Simulation summary

r2SCAN meta-GGA gives Ag3Zn4Al2 intermetallic (C2/m, #12) a spectral reflectance R(λ) at 450 nm of 73 %, a spectral reflectance R(λ) at 550 nm of 78 %, a spectral reflectance R(λ) at 633 nm of 79 % and a spectral reflectance R(λ) at 650 nm of 79 %.

r2SCAN meta-GGA predicts that the titanium manganese germanide Ti6MnGe2 (P-62m, #189) has a spectral reflectance R(λ) at 450 nm of 47 %, a spectral reflectance R(λ) at 550 nm of 48 %, a spectral reflectance R(λ) at 633 nm of 54 % and a spectral reflectance R(λ) at 650 nm of 54 %.

r2SCAN meta-GGA gives Sc2CoZn3 intermetallic (R-3m, #166) a spectral reflectance R(λ) at 450 nm of 49 %, a spectral reflectance R(λ) at 550 nm of 57 %, a spectral reflectance R(λ) at 633 nm of 63 % and a spectral reflectance R(λ) at 650 nm of 63 %.

r2SCAN meta-GGA predicts that Zr9W4Ni intermetallic (P63/mmc, #194) has a spectral reflectance R(λ) at 450 nm of 55 %, a spectral reflectance R(λ) at 550 nm of 57 %, a spectral reflectance R(λ) at 633 nm of 59 % and a spectral reflectance R(λ) at 650 nm of 61 %.